Q: What does harmonic transition-state theory on optB88-vdW//rev-vdW-DF2 give for the reaction CO* → C* + O* on Ru(10-15) precovered with 8.9 CO per nm² (1.35 nm² cell) (remark: the same calculation in rev-vdW-DF2 missed its lab check on clean surfaces' barriers; the layer rearranges into a higher form than its reference, and a lower one may exist; the search may have missed a lower arrangement of the layer; any barrier to entering the layer is left out)?
A: The log10(sr) at 300 °C, with sr the reactive sticking coefficient without blocking by the layer is -0.9.

Task: estimate the LDA on r2SCAN+rVV10 geometries result for a t-ZrO2 (101) slab in vacuum (P42/nmc, 6 cation layers) (indices based on a 3.6 × 3.6 × 5.2 Å unit cell, no adsorbates, 2 Y_Zr + 1 V_O per 45 Å² cell, dopants at the slab center) (remark: not checked against measurements; the doped film is only metastable).
Answer: dopant solution energy (bixbyite Y2O3 consumed, monoclinic ZrO2 formed) -0.178 eV per Y and absolute difference in vacuum-level step between the doped and undoped films 0.05 eV

Task: estimate the HSE06 on r2SCAN geometries result for an O atom (bonded to 1 In, 1 Ga and 2 Zn; 2.70 Å from the defect) at an O vacancy holding one H (charge +1; as H on metal; the missing O was bonded to 1 In and 2 Zn; nearest metals Zn at 2.0 Å, In at 2.1 Å, Zn at 2.3 Å, Ga at 2.8 Å and Ga at 3.0 Å) in amorphous InGaZnO4 (remark: such values missed their lab check; a learned potential made the glass).
Answer: ¹⁷O C_Q -3.02 MHz

Task: estimate the DFT (r2SCAN) result for a Zn atom (bonded to 4 O; 3.15 Å from the defect) at an O vacancy (charge 0; the missing O was bonded to 1 Ga and 3 Zn; nearest metals Zn at 1.5 Å, Ga at 1.7 Å, Zn at 2.0 Å, Zn at 3.1 Å and Zn at 3.2 Å) in amorphous gallium-zinc oxide (1:2 Ga:Zn) (remark: such values missed their lab check; a learned potential made the glass).
Answer: ⁶⁷Zn C_Q -24.9 MHz and quadrupolar asymmetry 0.69

Task: estimate the DFT (r2SCAN) result for an O atom (bonded to 2 Ga and 1 Zn at 1.85 to 1.98 Å) (the higher in coupling of 2 such) in amorphous In-Ga-Zn-O (In:Ga:Zn = 1:3:2) (no defects, quench #1) (remark: such values missed their lab check; a learned potential made the glass).
Answer: ¹⁷O C_Q 4.91 MHz and quadrupolar asymmetry 0.15

Task: estimate the ωB97M-V//r2SCAN+rVV10 result for HfCp(NMe2)3 adsorbed on fluorinated monoclinic HfO2(-111), with 18.3 F per nm² (molecular adsorption, coverage 0.76 nm⁻²) (remark: not checked against measurements; the surface is metastable, as it has a lower form; a bond of the surface opens).
Answer: adsorption energy E_ads (negative = exothermic) -1.85 eV

Task: estimate the DD-PBE0 result for an interstitial O2 molecule in amorphous In-Zn oxide (In:Zn = 2:1) (at a site beside a void where it rests at charge 0 as a triplet O2 molecule, with O bonded to Zn at 2.18 Å, In at 2.62 Å, and O bonded to In at 2.59 Å, Fermi level at the conduction band minimum, against O2 gas) (remark: a learned potential made the glass; not checked against measurements, and a related check on crystals missed; without dispersion; one site in one model; includes a lasting rearrangement of the glass).
Answer: E^f (q = -1) 0.85 eV

Task: estimate the r2SCAN+rVV10 result for a free-standing (100) slab of antipolar orthorhombic (Pbca) Hf0.5Zr0.5O2 with 6 cation layers (alternating Hf/Zr planes, NH replacing O at a coverage of 2 per 27 Å² per side, indexed to a 10.0 × 5.2 × 5.1 Å cell) (remark: not checked against measurements).
Answer: mean bond length of N bound to 4 cations (inside the film) 2.10 Å and mean Bader charge of N bound to 4 cations (inside the film) -1.64 e

Q: What does r2SCAN+rVV10 give for wurtzite GaN with B on 4.17% of the cation sites ((0001) film at +2% biaxial strain, one quasi-random Ga46B2N48 cell)?
A: The volume per cation site is 22.74 Å^3, the c/a is 1.582, the mean dimensionless internal parameter, u is 0.3811 and the average in-plane normal stress, (σ1 + σ2)/2, tension positive is 8.5 GPa.

Q: What does HSE06 on r2SCAN geometries give for an H atom (neighbours Zn at 1.67 Å (which has 4 O), Zn at 1.71 Å (4 O); nearest O at 2.35 and 2.45 Å) at interstitial H (charge 0; as H on metal; nearest metals Zn at 1.7 Å, Zn at 1.7 Å, Ga at 2.7 Å, Zn at 3.1 Å and In at 3.2 Å) in amorphous In-Ga-Zn-O (In:Ga:Zn = 1:1:2) (remark: a learned potential made the glass; the structure isn't a minimum in HSE06; this form is never the stable one in HSE06)?
A: The local s spin magnetization inside the PAW sphere is 0.177 electrons.

Q: What does r2SCAN+rVV10 give for a shorted capacitor of tetragonal (P4mm) PbTiO3 (001) between SrO-ended SrRuO3(001) electrodes (17 cation planes thick, ending in TiO2, cubic perovskite SrRuO3 strained to fit the film, abrupt single-domain model, with Sn in place of all the outermost cations at its top interface) (remark: not checked against measurements; sensitive to spin; a band edge is near the Fermi level in r2SCAN+rVV10, so carriers may spill into the film; carriers spilled into the film in r2SCAN+rVV10, so barriers and fields reflect a pinned band edge, not the interface)?
A: The ferroelectric modulation of the two-interface mean electron barrier (P↑ minus P↓) is 0.16 eV.

Task: estimate the transition-state theory on ωB97M-V//r2SCAN+rVV10 result for the reaction [C5H7O2]* + HfCp2Me2 → Me* + [C5H7O2]Hf(C5H5)2Me (HfCp2Me2 = bis(cyclopentadienyl)dimethylhafnium) at a full inhibitor layer of acetylacetone (enol) (bound by Hacac + NH2* → C5H7O2* + NH3; 3.4 per nm²) on a-Si3N4 surface bearing 4.3 NH2 groups and 4.3 NH groups per nm² (A = 1.16 nm², P = 10 Pa) (remark: not checked against measurements; from a constrained structure, not a true saddle; its edge-sharing tetrahedra may be unusually reactive; one patch of a glass that a learned potential made; the slab has a lower form; with estimated vibrations).
Answer: Arrhenius Ea of the reaction from the adsorbed state at 250 °C 5.11 eV, decadic logarithm of the rate coefficient in s⁻¹ for reaction out of the adsorbed state at 250 °C -38.3 and log10 of the reaction probability at 250 °C -49.0

Task: estimate the transition-state theory on RPBE//r2SCAN+rVV10 result for the ligand transfer F* + BCl3 → Cl* + BFCl2, which hands Cl to a top Zr atom (originally bonded to 5 F and 3 O; already with 2 Cl in place of as many F) on fluorinated monoclinic ZrO2(-111), with 18.0 F per nm² (1.33 nm² cell) (remark: r2SCAN+rVV10 missed its lab check on barriers; a surface atom is also pulled from its site; the starting surface has a lower form; the surface is metastable, as it has a lower form).
Answer: base-10 logarithm of the forward rate per unoccupied site in s⁻¹, from the gas at 1 Torr, 150 °C -10.0, base-10 logarithm of the forward rate per unoccupied site in s⁻¹, from the gas at 1 Torr, 250 °C -7.9 and base-10 logarithm of the forward rate per unoccupied site in s⁻¹, from the gas at 1 Torr, 350 °C -6.5

Task: estimate the dielectric-dependent range-separated hybrid r2SCAN result for In-for-Ge substitution in suspended single-layer GeS with puckered (phosphorene-like) structure (remark: such values missed their lab check).
Answer: (+/0) level relative to the valence band maximum 0.95 eV, (+/0) level's depth below the conduction band minimum 2.51 eV, vacuum-aligned ε(+1/0) -5.19 eV, (0/−) level relative to the valence band maximum 1.71 eV, (0/−) level's depth below the conduction band minimum 1.75 eV and vacuum-aligned ε(0/-1) -4.43 eV

Task: estimate the hybrid DFT (HSE06) result for oxygen vacancy (V_O) in amorphous indium gallium zinc oxide with In:Ga:Zn = 1:3:6 (154-atom cell, configuration 8, Fermi energy at the conduction band edge, ½O2 reference) (remark: a learned potential made the glass; not checked against measurements).
Answer: E_form,min + E_mig (long-range), charge +2 3.66 eV

Q: What does r2SCAN+rVV10//rev-vdW-DF2 give for the reaction MoO2I2(g) + 2 N2H4(g) → Mo(s) + 2 H2(g) + 2 N2(g) + 2 H2O(g) + 2 I(g) (remark: this method missed its lab check, putting depositions too far uphill)?
A: The E_elec(products) − E_elec(reactants) is 2.47 eV, the ΔG_rxn (200 °C, each gas at 1 bar) is -1.01 eV, the ΔG_rxn (300 °C, each gas at 1 bar) is -1.61 eV and the ΔG_rxn (400 °C, each gas at 1 bar) is -2.22 eV.